First-principles data

compound & space group & system & theory & calculated band gap [eV] \\
\hline
Mn2CuCoGe2 & P-6m2 & - & DFT (LDA) & 0.0 \\
LaScAg2O4 & P2/m & superlattice with a 1 + 1 repeat & DFT-r2SCAN & 2.8 \\